Computed values

CH3CH2I* dissociation to CH3CHI* + H* at the (111) surface of platinum by harmonic transition-state theory on RPBE//rev-vdW-DF2 → log10 of the rate constant of the forward reaction in s⁻¹ at 200 °C 1.4, log10 of the rate constant of the forward reaction in s⁻¹ at 300 °C 3.4, log10 of the rate constant of the forward reaction in s⁻¹ at 400 °C 4.8, lg(k_rev/s⁻¹) at 300 °C, site-normalised, unit coverages 3.3, log10 of the probability of reaction per surface impingement from the gas at 300 °C -11.9
surface reaction MoCl4_ads → MoCl3_ads + Cl_ads on Mo(321) with 7.2 × 10¹⁴ cm⁻² of preadsorbed CO, slab cell with a surface area of 1.11 nm² by harmonic transition-state theory on rev-vdW-DF2 (remark: this method missed its lab check on clean surfaces' barriers; the layer rearranges into a higher form than its reference, and a lower one may exist; only an estimate, as no saddle converged; may be too fast, as any rise to the separated fragments isn't counted; further bonds break past the saddle) → log10 of the rate constant of the forward reaction in s⁻¹ at 200 °C 5.8, log10 of the rate constant of the forward reaction in s⁻¹ at 300 °C 7.0, log10 of the rate constant of the forward reaction in s⁻¹ at 400 °C 7.9, log10 of the reactive sticking probability at 300 °C, assuming no blocking by the layer 0.0